antipolar o-ZrO2 (Pbca) with Ge substituted at 6.25% of the cation sites, +3% biaxial strain relative to the polar phase's (111) plane, lowest-energy orientation for this phase, one Zr30Ge2O64 SQS cell by r²SCAN+rVV10 => mean Bader net atomic charge on germanium 2.47 e, mean Bader net atomic charge on zirconium 2.69 e, mean Bader net atomic charge on oxygen -1.34 e